Computed values

* H at the (114)[1-10] Σ9 STGB of bcc Mo, interstitial segregant, 2.37 atoms/nm² of boundary: r2SCAN minimum H-Mo distance 2.05 Å, q_Bader(H solute) -0.44 e, segregation-induced normal expansion of the grain boundary, relative to the undecorated boundary 0.05 Å